Simulation summary

interstitial H in amorphous Ga-Zn-O with an Ga/Zn atomic ratio of 1/5 by HSE06 hybrid DFT (remark: a learned potential made the glass; not checked against measurements) → standard deviation over sites of the lowest single-hop barrier for proton transfer to another O, charge +1 0.28 eV, σ(Ea,min) over sites for a single metal-to-metal H hop, q = -1 0.33 eV
dissociation of adsorbed MoOBr3 into adsorbed MoBr3 and O on Mo/Si-terminated tetragonal MoSi2(110) by rev-vdW-DF2 (remark: this method puts whole depositions too far uphill) → reaction energy for separately adsorbed reactants and products 0.36 eV